We ran r²SCAN + spin-orbit coupling on barium gold telluride (BaAu2Te2) (I41/amd) and found that its VB spin splitting is 0.00 meV, its linear spin-splitting coefficient for holes is 0.00 eV Å, its spin splitting ΔCB is 0.00 meV and its spin-splitting parameter α of the conduction band is 0.00 eV Å.
We ran r²SCAN + spin-orbit coupling on potassium nickel selenide (K2NiSe2) (Immm) and found that its VB spin splitting is 0.00 meV, its linear spin-splitting coefficient for holes is 0.00 eV Å, its spin splitting ΔCB is 0.00 meV and its spin-splitting parameter α of the conduction band is 0.00 eV Å.